DFT results

DFT (LDA) gives trigonal Hf1 O6 Sn2 [P-31m, #162] (+1.2% [0001] uniaxial strain) (remark: without LO-TO splitting) an ω_max(Γ) of 720 cm^-1.

PET-OMat-S (machine-learned potential) predicts that cubic As1 Li2 Na1 [Fm-3m, #225] (remark: without LO-TO splitting) has an ω_max(Γ) of 317 cm^-1.